Computed values

[r²SCAN] WTe2 in Pmn21, sheet, 1 layer: density of states within about 0.2 eV of the Fermi level = 0.145 states/eV per atom
[GFN1-xTB (tight binding)] Cu3AgCl4 in P-43m: bulk modulus = 55 GPa
[GGA-PBEsol] NaLi3S2 in Fd-3m, neutral fluorine at an interstitial site, simulation box of 24 atoms: net spin moment of the cell = 0.999 μB, largest spin moment on one atom = 0.093 μB
[bond-order (force field)] ZnCdTe2 in I-42d: volume = 31 Å³/atom